Simulation summary

cubic Laves phase TiCo₂, Sb_Ti center, 1 out of 16 / r2SCAN (remark: doubtful) / total magnetic moment per cell 31.86 μ_B / maximum site-projected spin moment 1.394 μ_B
Ti₂NbIn in Fm3̄m / r2SCAN / density of electronic states g(E) within roughly 0.2 eV on either side of the Fermi level 0.846 states/eV per atom / average Fermi velocity 3.755 10⁵ m/s